At the r²SCAN level, langasite-type Ga2Ge4O14Sr3 shows a hydrogenic donor ionization energy ED of 62.4 meV, a donor Bohr radius of 10.8 Å and a static dielectric constant for point-charge screening of 10.8.